First-principles data

With PBEsol at r2SCAN's lattice, we obtain for the hydrogen interstitial paired with a nitrogen atom occupying an oxygen lattice site (H_i–N_O) in quartz (SiO2) [P3221, trigonal] (defect charge 0, C1 point symmetry) a bond length H-N (at the defect) of 1.028 Å and a distance H···O (to the nearest acceptor that the defect's H faces) of 2.345 Å.